Computed values

| compound | space group | system | functional | remark | result |
|---|---|---|---|---|---|
| MgTi$_{2}$B$_{6}$ | P6/mmm | lattice fixed to that of MgSc$_{2}$B$_{6}$ | MS-B86bl | - | density of states within about 0.2 eV of the Fermi level 0.249 states/eV per atom |
| LuTaN$_{2}$ | P6$_{3}$/mmc | - | r2SCAN+rVV10 | - | density of states within about 0.2 eV of the Fermi level 0.013 states/eV per atom |
| Ag$_{2}$CuSbS$_{4}$ | I$\bar{4}$2m | - | r²SCAN | without LO-TO splitting | highest zone-center phonon frequency 327 cm⁻¹ |
| PbMnBr$_{2}$I$_{2}$ | C2/m | - | HSE06+D3(BJ) | - | mean electron effective mass 0.51 electron masses |
| Sr$_{2}$LaNbO$_{6}$ | I4/m | - | r²SCAN | - | density 5.494 g/cm³; mean distance to the nearest neighbour 2.155 Å; lattice constant a 5.926 Å; lattice constant c 8.658 Å; shortest distance from Nb to another atom 1.996 Å |
| HfW2O8 | P-3m1 | -1.6% biaxial strain in the (0001) plane | HSE06+D3 | without LO-TO splitting | highest zone-center phonon frequency 1098 cm⁻¹ |
| InGa$_{5}$Sb$_{6}$ | P3m1 | -1% isotropic strain within the (10$\bar{1}$0) plane | r²SCAN | - | lowest optical phonon at the zone centre (negative if imaginary) 26.93 cm⁻¹ |
| ordered Mg$_{0.5}$Zn$_{0.5}$S$_{0.75}$Te$_{0.25}$ | Cmmm | - | PET-OMat-S (machine-learned potential) | - | shear modulus (Hill average) 34.50 GPa; Young's modulus (Hill average) 88.67 GPa; Poisson's ratio (Hill average) 0.285; longitudinal speed of sound in a polycrystal 5.147 km/s; transverse speed of sound in a polycrystal 2.823 km/s; elastic Debye temperature 349.1 K |